Computed values

## a free-standing (100) film of 6 cation layers cut from monoclinic (P21/c) HfO2, 1×2 cell, bare
r²SCAN on r²SCAN+rVV10 geometries results
remark: not checked against measurements
E_surf (mean of both faces): 1.97 J m-2
total energy relative to the bulk m-phase (P21/c): 556.1 meV per cation
absolute difference in E_vac between the top and bottom surfaces: 0.00 eV